Simulation summary

crystal, symmetry, case, theory, remark, result
monoclinic hafnium dioxide, "P21/c, No. 14", "interstitial Ru, N↑ − N↓ equivalent to 2 μB at q = +2 and 1 μB at q = +1", HISS, the spin is unsure; the host also self-traps holes; such values missed their lab check, vertical photoluminescence energy for hole capture at charge +1 2.39 eV; E_abs for hole photoemission to the valence band from q = +2 (vertical) 4.26 eV
diamond cubic Si, Fd-3m, "interstitial Ta, net spin 1 μB at charge 0 and 0 μB at charge -1", HISS, such values missed their lab check, "vertical transition energy for radiative electron capture, initial charge state 0 0.07 eV; E_abs for electron photoemission to the conduction band from q = -1 (vertical) 0.24 eV; vertical photoluminescence energy for hole capture at charge -1 1.18 eV; E_abs for hole photoemission to the valence band from q = 0 (vertical) 1.34 eV"
4H-carborundum, -, "interstitial Rh, spin-polarized, total moment 2 μB at charge state +1 and 1 μB at charge state 0, not the lowest-energy structure but a metastable one at charge state +1", r2SCAN, a lower electronic state was found; such energies were too low in their lab check, "vertical transition energy for radiative electron capture, initial charge state +1 1.54 eV; E_abs for electron photoemission to the conduction band from q = 0 (vertical) 2.52 eV; vertical photoluminescence energy for hole capture at charge 0 0.08 eV; E_abs for hole photoemission to the valence band from q = +1 (vertical) 1.06 eV"
wurtzite gallium mononitride, -, "Mn at the Ga position, N↑ − N↓ equivalent to 4 μB at q = 0 and 5 μB at q = -1", r2SCAN, such energies were too low in their lab check, "vertical transition energy for radiative electron capture, initial charge state 0 0.32 eV; E_abs for electron photoemission to the conduction band from q = -1 (vertical) 1.51 eV; vertical photoluminescence energy for hole capture at charge -1 0.85 eV; E_abs for hole photoemission to the valence band from q = 0 (vertical) 2.04 eV"